Computed values

Within an optimally tuned hybrid (PBE-based, with a spin-orbit correction), lithium niobite (NbLiO2) is found to have a theoretical band gap indirectness (E_dir − E_g) from the optimally tuned hybrid of 0.00 eV.